| compound | case | theory | remark | BE(N 1s) relative to E_vac of the surface prior to adsorption (single-line experimental calibration) [eV] |
|---|---|---|---|---|
| bare GaAs(110) | N atom (bonded to 3 H, and to Ga of the surface) of intact adsorbed NH3, coverage 0.74 per nm² | HSE06 ΔSCF on r²SCAN+rVV10 geometries | its lab check passed, but had no case like this | 405.40 |